First-principles data

Compound; System; Method; In–P distance to the leaving group [Å]
intermediate of hydrolytic In-P bond cleavage by water in In(OH)2(H2O)-PH2 (InP cluster) in aqueous solution; "no further explicit waters, etchant at 1 mol/L, hydrolysis; at this point: with the bond whole and no new group other than water on the metal"; B3LYP-D4/C-PCM; 2.762
the second intermediate in the aqueous oxidation of the In-P bond of In(OH)2(H2O)-PH2 (a cluster model of InP) by H2O2; "1 further explicit water, etchant at 1 mol/L, multistep oxidation; at this point: with the bond whole and a new group other than water on the metal after the oxidant has split"; B3LYP-D4/C-PCM; 2.544